DFT results

[PBEsol] Ni8N (111) [#225], 4.1 Å film (remark: doubtful): net magnetic moment = 0.32 μB per atom